hexagonal ZnRuLa [P-62m], (10-10) facet, 6.0 Å thin film by HSE06 → density of states within about 0.2 eV of the Fermi level 0.410 states/eV per atom
tetragonal VHf4N4 [I4/m], (110) facet, 9.8 Å thin film by r2SCAN+SOC → density of states within about 0.2 eV of the Fermi level 0.445 states/eV per atom